Relaxed structures from a DFT study of interstitial Au at the perfect 60° dislocation in Si (Fd-3m)

They can include metastable forms and reference structures, such as a clean host or a free molecule. Learned potentials proposed many of the starting structures, and made any amorphous part.

The defect in the dipole's cell (AuSi576, charge -3), relaxed in r2SCAN:
577
Lattice="18.2425 -18.9558 -1.0481 21.6862 18.9558 0.6063 0 0 15.3992" pbc="T T T"
Si 23.837 -0.4 -0.196
Si 25.983 0.428 -0.247
Si 17.628 -2.764 -0.062
Si 19.851 -16.201 0.01
Si 22.126 -15.391 0.022
Si 15.478 -3.601 0.005
Si 22.113 -3.558 -0.033
Si 24.321 -2.739 -0.014
Si 15.514 -15.445 0.067
Si 15.659 -13.092 0.133
Si 22.293 -13.027 0.071
Si 17.863 -12.254 0.088
Si 24.561 -12.262 0.112
Si 17.903 -9.894 0.106
Si 24.607 -9.871 0.11
Si 20.113 -9.084 0.082
Si 13.502 -6.837 0.144
Si 20.057 -6.722 0.051
Si 26.854 -6.649 0.126
Si 15.644 -5.954 0.085
Si 22.269 -5.923 0.05
Si 29.106 -3.317 0.142
Si 11.29 -3.18 0.141
Si 13.548 -9.156 0.173
Si 26.861 -9.072 0.17
Si 29.107 -5.769 0.191
Si 11.347 -9.886 0.339
Si 10.883 -0.932 0.326
Si 31.549 -2.64 0.35
Si 9.122 -6.141 0.479
Si 38.825 -0.439 0.523
Si 32.259 -0.33 0.455
Si 34.535 0.384 0.523
Si 6.904 -6.778 0.599
Si 9.132 -3.854 0.586
Si 34.98 2.721 0.728
Si 4.967 -2.736 0.754
Si 30.814 3.838 0.887
Si 33.04 6.762 0.876
Si 5.421 -0.402 0.967
Si 7.696 0.317 1.034
Si 1.155 0.418 0.978
Si 30.822 6.124 0.995
Si 29.069 0.91 1.145
Si 8.403 2.622 1.133
Si 28.596 9.871 1.134
Si 28.654 3.159 1.313
Si 10.842 3.288 1.341
Si 10.847 5.741 1.297
Si 26.438 6.827 1.313
Si 13.092 9.043 1.323
Si 26.393 9.144 1.293
Si 24.286 13.077 1.342
Si 24.466 3.58 1.447
Si 17.678 5.906 1.427
Si 24.299 5.935 1.377
Si 13.098 6.623 1.363
Si 19.889 6.707 1.421
Si 19.833 9.069 1.394
Si 15.343 9.849 1.375
Si 22.041 9.882 1.366
Si 15.39 12.241 1.375
Si 22.082 12.239 1.389
Si 17.658 13.008 1.414
Si 24.433 15.428 1.415
Si 15.624 2.72 1.491
Si 22.315 2.747 1.526
Si 17.832 3.541 1.507
Si 17.833 15.372 1.467
Si 20.107 16.182 1.478
Si 13.972 -0.462 1.671
Si 20.542 -0.413 1.718
Si 27.193 -0.293 1.72
Si 16.111 0.383 1.659
Si 22.72 0.404 1.717
Si 18.785 -15.399 1.946
Si 18.76 -3.569 1.88
Si 25.554 -3.493 1.944
Si 14.373 -2.813 1.925
Si 20.944 -2.761 1.868
Si 16.555 -16.25 1.971
Si 18.953 -13.04 2.002
Si 21.187 -12.231 1.997
Si 21.235 -9.865 2.007
Si 16.805 -9.102 2.036
Si 23.47 -9.074 2.024
Si 16.743 -6.748 2.011
Si 23.431 -6.695 1.988
Si 18.928 -5.929 1.968
Si 25.666 -5.879 2.027
Si 12.358 -3.909 2.045
Si 27.797 -2.606 1.997
Si 14.595 -12.273 2.066
Si 14.622 -9.934 2.094
Si 27.982 -9.921 2.114
Si 30.233 -6.628 2.143
Si 12.435 -6.191 2.121
Si 32.518 -5.89 2.246
Si 10.241 -9.164 2.302
Si 32.643 -3.505 2.284
Si 34.985 -2.773 2.349
Si 31.187 0.703 2.272
Si 10.227 -6.863 2.364
Si 35.527 -0.448 2.444
Si 5.855 -5.954 2.549
Si 8.111 -2.946 2.547
Si 37.788 0.371 2.459
Si 5.92 -3.625 2.646
Si 33.98 3.6 2.669
Si 10.837 -0.899 2.773
Si 31.771 2.932 2.755
Si 34.073 5.933 2.772
Si 2.193 -0.395 2.904
Si 4.47 0.419 2.939
Si 8.559 -0.663 2.955
Si 4.968 2.75 2.995
Si 29.724 6.829 2.968
Si 29.699 9.132 3.03
Si 7.306 3.474 3.06
Si 7.432 5.862 3.094
Si 27.549 6.066 3.219
Si 9.716 6.601 3.199
Si 11.968 9.897 3.225
Si 25.304 9.945 3.214
Si 12.149 2.62 3.321
Si 27.643 3.746 3.328
Si 14.289 5.866 3.307
Si 16.522 6.682 3.342
Si 23.191 6.736 3.298
Si 16.481 9.06 3.308
Si 23.132 9.089 3.282
Si 18.716 9.851 3.322
Si 18.764 12.217 3.335
Si 25.332 12.272 3.252
Si 20.999 13.026 3.328
Si 25.563 2.8 3.39
Si 14.397 3.485 3.383
Si 21.179 3.559 3.431
Si 21.009 5.916 3.35
Si 21.176 15.383 3.391
Si 23.41 16.228 3.371
Si 12.685 0.3 3.498
Si 18.997 2.745 3.452
Si 17.223 -0.426 3.626
Si 19.386 0.398 3.615
Si 26.094 0.485 3.647
Si 23.927 -0.386 3.666
Si 22.118 -3.55 3.815
Si 17.636 -2.769 3.795
Si 24.334 -2.734 3.839
Si 19.849 -16.198 3.861
Si 15.495 -15.444 3.901
Si 22.121 -15.383 3.871
Si 22.292 -13.021 3.921
Si 17.86 -12.255 3.935
Si 20.113 -9.082 3.93
Si 20.059 -6.718 3.898
Si 15.644 -5.96 3.941
Si 22.272 -5.917 3.899
Si 15.489 -3.605 3.851
Si 11.213 -3 3.856
Si 15.652 -13.088 3.971
Si 24.56 -12.256 3.959
Si 17.902 -9.894 3.954
Si 24.606 -9.867 3.959
Si 26.859 -9.07 4.019
Si 13.515 -6.877 4.048
Si 26.848 -6.645 3.977
Si 29.097 -5.76 4.038
Si 29.087 -3.308 3.986
Si 13.552 -9.188 4.052
Si 11.345 -9.909 4.194
Si 31.513 -2.645 4.192
Si 32.082 -0.311 4.214
Si 9.132 -6.095 4.317
Si 34.426 0.395 4.329
Si 6.915 -6.752 4.442
Si 9.124 -3.795 4.411
Si 38.814 -0.443 4.374
Si 4.993 -2.737 4.62
Si 34.952 2.72 4.56
Si 33.03 6.737 4.733
Si 1.13 0.426 4.82
Si 30.816 3.784 4.761
Si 5.527 -0.414 4.859
Si 30.813 6.082 4.855
Si 7.869 0.296 4.973
Si 8.437 2.63 4.993
Si 28.601 9.894 4.98
Si 26.426 6.87 5.113
Si 26.391 9.179 5.116
Si 10.857 3.297 5.199
Si 10.853 5.746 5.151
Si 24.295 5.956 5.215
Si 13.1 6.631 5.211
Si 13.09 9.054 5.17
Si 19.833 9.066 5.247
Si 15.342 9.851 5.225
Si 22.044 9.878 5.219
Si 15.388 12.241 5.226
Si 22.085 12.237 5.243
Si 24.293 13.07 5.206
Si 15.615 2.718 5.339
Si 28.711 3.013 5.271
Si 24.449 3.607 5.295
Si 17.676 5.901 5.279
Si 19.889 6.703 5.275
Si 17.655 13.006 5.263
Si 17.826 15.368 5.316
Si 24.452 15.424 5.28
Si 20.098 16.18 5.324
Si 22.307 2.758 5.366
Si 17.831 3.535 5.358
Si 13.841 -0.507 5.495
Si 20.555 -0.411 5.548
Si 16.009 0.371 5.495
Si 22.718 0.415 5.537
Si 27.229 -0.316 5.638
Si 18.768 -3.571 5.733
Si 20.952 -2.758 5.72
Si 16.532 -16.246 5.814
Si 18.772 -15.403 5.794
Si 21.183 -12.234 5.848
Si 23.428 -6.698 5.84
Si 18.937 -5.929 5.819
Si 12.287 -3.742 5.809
Si 25.55 -3.499 5.803
Si 14.375 -2.816 5.762
Si 18.947 -13.044 5.852
Si 14.609 -12.289 5.922
Si 21.231 -9.867 5.857
Si 16.81 -9.101 5.887
Si 23.468 -9.077 5.875
Si 16.753 -6.745 5.862
Si 12.386 -6.068 5.938
Si 25.662 -5.883 5.884
Si 27.793 -2.626 5.863
Si 14.638 -9.96 5.954
Si 27.982 -9.915 5.964
Si 30.229 -6.614 5.995
Si 10.244 -9.149 6.143
Si 32.515 -5.878 6.093
Si 32.638 -3.489 6.129
Si 10.219 -6.845 6.204
Si 34.977 -2.766 6.193
Si 31.36 0.642 6.223
Si 35.464 -0.432 6.263
Si 37.752 0.376 6.292
Si 29.073 0.912 6.307
Si 5.872 -5.95 6.405
Si 8.172 -2.946 6.422
Si 5.964 -3.617 6.511
Si 34.015 3.604 6.531
Si 31.822 2.923 6.625
Si 34.086 5.934 6.626
Si 2.171 -0.391 6.726
Si 4.429 0.432 6.744
Si 4.969 2.756 6.835
Si 29.716 6.843 6.81
Si 8.76 -0.721 6.913
Si 7.307 3.49 6.899
Si 7.432 5.874 6.939
Si 29.704 9.145 6.872
Si 27.504 6.182 7.038
Si 9.716 6.61 7.047
Si 27.572 3.902 7.098
Si 23.139 9.087 7.136
Si 11.966 9.907 7.074
Si 25.323 9.917 7.079
Si 25.35 12.255 7.111
Si 12.152 2.59 7.179
Si 25.553 2.811 7.209
Si 14.394 3.476 7.234
Si 14.285 5.861 7.157
Si 21.019 5.914 7.203
Si 16.518 6.679 7.191
Si 23.202 6.736 7.153
Si 16.477 9.057 7.158
Si 18.713 9.849 7.172
Si 18.759 12.215 7.185
Si 20.993 13.022 7.177
Si 21.166 15.38 7.235
Si 23.394 16.232 7.21
Si 19.002 2.745 7.303
Si 21.187 3.555 7.286
Si 17.224 -0.422 7.442
Si 12.748 0.274 7.424
Si 19.4 0.398 7.446
Si 23.831 -0.389 7.499
Si 25.957 0.479 7.464
Si 17.629 -2.764 7.638
Si 19.849 -16.201 7.706
Si 22.125 -15.391 7.719
Si 15.479 -3.601 7.705
Si 22.123 -3.55 7.667
Si 24.332 -2.723 7.694
Si 15.5 -15.447 7.767
Si 15.654 -13.095 7.833
Si 22.293 -13.027 7.77
Si 17.859 -12.255 7.787
Si 24.561 -12.261 7.811
Si 17.903 -9.895 7.805
Si 24.607 -9.869 7.81
Si 20.113 -9.082 7.782
Si 13.502 -6.839 7.844
Si 20.06 -6.719 7.751
Si 26.852 -6.644 7.832
Si 15.644 -5.954 7.785
Si 22.272 -5.917 7.752
Si 11.29 -3.181 7.842
Si 13.548 -9.158 7.873
Si 26.859 -9.069 7.871
Si 29.101 -5.755 7.9
Si 29.097 -3.3 7.853
Si 11.347 -9.89 8.039
Si 10.884 -0.932 8.027
Si 31.536 -2.646 8.057
Si 9.122 -6.141 8.179
Si 38.812 -0.437 8.209
Si 32.202 -0.338 8.164
Si 34.489 0.382 8.232
Si 6.905 -6.78 8.3
Si 9.132 -3.854 8.287
Si 34.961 2.716 8.43
Si 4.967 -2.736 8.452
Si 30.81 3.825 8.589
Si 33.038 6.758 8.576
Si 5.423 -0.402 8.665
Si 7.697 0.317 8.733
Si 1.147 0.418 8.668
Si 29.019 0.938 8.721
Si 30.823 6.113 8.694
Si 8.404 2.623 8.831
Si 28.597 9.869 8.835
Si 28.643 3.173 8.999
Si 10.842 3.289 9.039
Si 10.847 5.743 8.995
Si 26.444 6.817 9.023
Si 13.089 9.053 9.016
Si 26.397 9.137 8.999
Si 24.287 13.075 9.044
Si 24.467 3.591 9.144
Si 17.679 5.906 9.127
Si 24.299 5.94 9.077
Si 13.097 6.629 9.057
Si 19.891 6.705 9.122
Si 19.833 9.067 9.095
Si 15.341 9.854 9.072
Si 22.043 9.878 9.068
Si 15.384 12.247 9.075
Si 22.083 12.236 9.09
Si 17.654 13.012 9.112
Si 24.434 15.427 9.114
Si 15.626 2.72 9.191
Si 22.318 2.749 9.225
Si 17.834 3.542 9.207
Si 17.826 15.377 9.164
Si 20.102 16.184 9.172
Si 13.974 -0.462 9.371
Si 20.545 -0.412 9.418
Si 27.184 -0.276 9.408
Si 16.114 0.383 9.359
Si 22.721 0.406 9.419
Si 18.783 -15.399 9.642
Si 18.764 -3.568 9.579
Si 25.573 -3.489 9.649
Si 14.373 -2.813 9.624
Si 20.949 -2.759 9.569
Si 16.553 -16.249 9.666
Si 18.953 -13.04 9.7
Si 21.187 -12.231 9.696
Si 21.235 -9.865 9.706
Si 16.803 -9.105 9.735
Si 23.47 -9.073 9.724
Si 16.743 -6.749 9.711
Si 23.436 -6.693 9.69
Si 18.928 -5.929 9.667
Si 25.671 -5.879 9.739
Si 12.358 -3.91 9.745
Si 27.817 -2.586 9.724
Si 14.587 -12.28 9.767
Si 14.619 -9.939 9.794
Si 27.982 -9.923 9.813
Si 12.434 -6.193 9.821
Si 30.229 -6.632 9.851
Si 32.513 -5.888 9.948
Si 10.24 -9.168 10.002
Si 32.643 -3.502 9.99
Si 34.983 -2.767 10.048
Si 31.114 0.658 10.004
Si 10.227 -6.866 10.063
Si 35.528 -0.442 10.139
Si 5.854 -5.955 10.248
Si 8.111 -2.946 10.247
Si 37.788 0.372 10.15
Si 5.92 -3.625 10.345
Si 33.955 3.579 10.375
Si 10.838 -0.9 10.473
Si 31.74 2.897 10.465
Si 34.064 5.917 10.472
Si 2.189 -0.394 10.595
Si 4.468 0.419 10.634
Si 8.559 -0.662 10.654
Si 4.967 2.75 10.692
Si 29.726 6.82 10.668
Si 29.699 9.125 10.729
Si 7.306 3.473 10.758
Si 7.431 5.861 10.793
Si 27.559 6.035 10.926
Si 9.716 6.601 10.897
Si 11.967 9.899 10.922
Si 25.307 9.94 10.917
Si 12.15 2.621 11.019
Si 27.657 3.706 11.046
Si 14.287 5.87 11.004
Si 16.521 6.684 11.039
Si 23.195 6.728 11.004
Si 16.479 9.062 11.006
Si 23.134 9.083 10.985
Si 18.715 9.852 11.02
Si 18.763 12.218 11.033
Si 25.332 12.268 10.954
Si 20.998 13.026 11.026
Si 25.559 2.798 11.087
Si 14.397 3.487 11.08
Si 21.182 3.555 11.133
Si 21.011 5.913 11.053
Si 21.174 15.384 11.087
Si 23.409 16.229 11.067
Au 29.301 -0.622 11.244
Si 12.686 0.3 11.197
Si 18.999 2.745 11.152
Si 17.225 -0.426 11.326
Si 19.389 0.398 11.316
Si 26.086 0.496 11.343
Si 23.92 -0.386 11.366
Si 15.489 -3.606 11.55
Si 22.123 -3.55 11.515
Si 17.637 -2.769 11.494
Si 24.338 -2.733 11.536
Si 19.848 -16.198 11.558
Si 15.505 -15.435 11.6
Si 22.12 -15.385 11.569
Si 22.29 -13.025 11.619
Si 17.864 -12.252 11.634
Si 20.114 -9.081 11.629
Si 20.061 -6.717 11.597
Si 15.643 -5.961 11.64
Si 22.274 -5.917 11.599
Si 11.212 -3.001 11.555
Si 15.657 -13.083 11.67
Si 24.557 -12.261 11.658
Si 17.904 -9.892 11.653
Si 24.604 -9.874 11.657
Si 26.854 -9.08 11.718
Si 13.514 -6.878 11.747
Si 26.852 -6.666 11.679
Si 29.104 -3.318 11.694
Si 13.551 -9.19 11.751
Si 29.1 -5.795 11.758
Si 11.344 -9.914 11.893
Si 31.53 -2.645 11.906
Si 32.166 -0.311 11.922
Si 9.131 -6.096 12.016
Si 6.914 -6.753 12.141
Si 9.124 -3.795 12.111
Si 38.82 -0.443 12.065
Si 34.489 0.407 12.054
Si 4.992 -2.736 12.319
Si 34.968 2.73 12.262
Si 33.028 6.731 12.433
Si 1.133 0.425 12.514
Si 30.813 3.776 12.468
Si 5.523 -0.413 12.557
Si 30.811 6.076 12.557
Si 7.867 0.296 12.671
Si 8.435 2.629 12.692
Si 28.6 9.892 12.678
Si 26.433 6.853 12.815
Si 26.394 9.167 12.817
Si 10.856 3.296 12.898
Si 10.852 5.745 12.85
Si 24.302 5.941 12.924
Si 13.1 6.63 12.91
Si 13.09 9.053 12.868
Si 19.833 9.066 12.946
Si 15.342 9.851 12.924
Si 22.043 9.878 12.918
Si 15.388 12.241 12.925
Si 22.084 12.238 12.942
Si 24.292 13.072 12.904
Si 15.614 2.72 13.038
Si 28.73 2.962 13.004
Si 24.457 3.586 13.007
Si 17.675 5.902 12.978
Si 19.888 6.702 12.974
Si 17.656 13.007 12.961
Si 17.829 15.369 13.012
Si 24.45 15.427 12.977
Si 20.101 16.18 13.021
Si 22.309 2.751 13.071
Si 17.83 3.535 13.057
Si 13.841 -0.506 13.194
Si 16.009 0.372 13.193
Si 22.717 0.408 13.239
Si 20.554 -0.414 13.252
Si 27.312 -0.332 13.308
Si 18.767 -3.572 13.432
Si 20.951 -2.761 13.417
Si 16.542 -16.245 13.512
Si 18.778 -15.403 13.494
Si 21.184 -12.236 13.547
Si 23.428 -6.704 13.538
Si 18.937 -5.93 13.518
Si 12.287 -3.742 13.508
Si 25.547 -3.514 13.5
Si 14.375 -2.816 13.461
Si 18.948 -13.044 13.551
Si 14.615 -12.284 13.621
Si 21.231 -9.869 13.556
Si 16.812 -9.099 13.586
Si 23.467 -9.082 13.574
Si 16.753 -6.744 13.561
Si 12.386 -6.068 13.637
Si 25.662 -5.894 13.578
Si 27.796 -2.66 13.565
Si 14.64 -9.957 13.653
Si 27.984 -9.921 13.664
Si 30.239 -6.643 13.696
Si 10.243 -9.15 13.842
Si 32.519 -5.886 13.795
Si 32.658 -3.497 13.831
Si 10.218 -6.845 13.902
Si 34.994 -2.767 13.897
Si 31.428 0.649 13.924
Si 35.519 -0.438 13.969
Si 37.787 0.372 13.999
Si 5.871 -5.95 14.103
Si 8.171 -2.946 14.121
Si 29.139 0.865 14.086
Si 5.963 -3.617 14.21
Si 34.032 3.614 14.233
Si 31.842 2.935 14.33
Si 34.093 5.941 14.327
Si 2.169 -0.39 14.426
Si 4.427 0.431 14.445
Si 4.967 2.755 14.535
Si 29.716 6.845 14.508
Si 8.758 -0.721 14.612
Si 7.306 3.488 14.6
Si 7.431 5.872 14.638
Si 29.702 9.147 14.571
Si 27.51 6.165 14.742
Si 9.716 6.606 14.747
Si 27.585 3.879 14.808
Si 23.139 9.086 14.835
Si 11.972 9.891 14.783
Si 25.322 9.919 14.773
Si 25.349 12.257 14.807
Si 12.151 2.59 14.878
Si 25.57 2.782 14.929
Si 14.393 3.477 14.934
Si 14.283 5.861 14.857
Si 21.017 5.913 14.902
Si 16.517 6.678 14.89
Si 23.202 6.732 14.854
Si 16.477 9.057 14.856
Si 18.712 9.85 14.87
Si 18.76 12.215 14.883
Si 20.993 13.025 14.875
Si 21.165 15.382 14.935
Si 23.394 16.234 14.91
Si 19 2.744 15.002
Si 21.184 3.552 14.985
Si 17.22 -0.422 15.142
Si 12.748 0.274 15.123
Si 19.396 0.396 15.146
